Computed values

rev-vdW-DF2 run on orthorhombic TaW2MoSe8 (space group Pmm2), neutral tungsten interstitial, 24-atom simulation cell (remark: doubtful: the cells may differ in a second way, such as a distortion that only some of them made, so their differences needn't come from the stated change) finished: density of states within about 0.4 eV of the Fermi energy = 0.264 states/eV per atom
DFT-PBEsol run on Ta3Al5 (space group Pmmm), Sn substituting for Al (site 1 of 4), 20% Sn finished: density of states within about 0.4 eV of the Fermi energy = 0.583 states/eV per atom
RPBE run on Ti4InAlC2 (space group P-6m2), neutral Ti vacancy (site 2 of 2), 32-atom cell finished: density of states within about 0.4 eV of the Fermi energy = 0.524 states/eV per atom
DFT (r2SCAN) run on L12 YAl3 finished: density of states within about 0.4 eV of the Fermi energy = 0.287 states/eV per atom
DFT-PBEsol run on monoclinic Ti2MoWC2N2 (space group Pm) finished: density of states within about 0.4 eV of the Fermi energy = 0.482 states/eV per atom, spin polarization ratio near the Fermi energy = -0.72 %, largest single-site spin moment (m_max) = 0.199 μ_B
DFT-PBEsol run on trigonal Ge6Si5C (space group P3m1), neutral silicon vacancy (site 5 of 5), 36-atom simulation cell finished: density of states within about 0.4 eV of the Fermi energy = 0.209 states/eV per atom
SCAN run on monoclinic Ge5Si2C5 (space group Pm), neutral silicon vacancy (3-fold site), 24-atom simulation cell finished: density of states within about 0.4 eV of the Fermi energy = 0.152 states/eV per atom
DFT-PBEsol run on cubic MnPtSb (space group F-43m), gallium dopant on an antimony site, 1 of 8 replaced finished: density of states within about 0.4 eV of the Fermi energy = 0.333 states/eV per atom, net magnetic moment of the simulation cell (spin only) = 30.29 μ_B, largest single-site spin moment (m_max) = 3.792 μ_B
DFT (r2SCAN) run on orthorhombic Fe5Co2 (space group Fmmm) finished: density of states within about 0.4 eV of the Fermi energy = 0.527 states/eV per atom, spin polarization ratio near the Fermi energy = -49.50 %, largest single-site spin moment (m_max) = 2.867 μ_B
AM05 run on ThTc2Si2 (space group I4/mmm), neutral Si-on-Tc antisite, under +1.6% of biaxial strain in the (001) plane (on the ordered crystal's own axes), 25-atom cell finished: density of states within about 0.4 eV of the Fermi energy = 0.765 states/eV per atom
DFT-PBEsol run on Ti3Ta3Ru4Cu2 (space group P-3m1) finished: density of states within about 0.4 eV of the Fermi energy = 0.606 states/eV per atom
DFT-PBEsol run on trigonal SrZn2Sb2 (space group P-3m1), germanium dopant on an antimony site, 1 of 12 replaced (remark: doubtful) finished: density of states within about 0.4 eV of the Fermi energy = 0.125 states/eV per atom
PBE+D3(BJ) run on trigonal Hf2SSe2Te (space group P3m1), neutral selenium-on-tellurium antisite defect, 24-atom simulation cell (remark: doubtful) finished: density of states within about 0.4 eV of the Fermi energy = 0.159 states/eV per atom
DFT (LDA) run on monoclinic Mo3ReS4Te4 (space group Pm) finished: density of states within about 0.4 eV of the Fermi energy = 0.240 states/eV per atom
DFT-PBE run on orthorhombic ZrTa2C3 (space group Pmmn), neutral zirconium vacancy, 24-atom simulation cell finished: density of states within about 0.4 eV of the Fermi energy = 0.282 states/eV per atom
r2SCAN+rVV10 run on AlBNSb (space group R3m), neutral Sb vacancy, 28-atom cell finished: density of states within about 0.4 eV of the Fermi energy = 0.103 states/eV per atom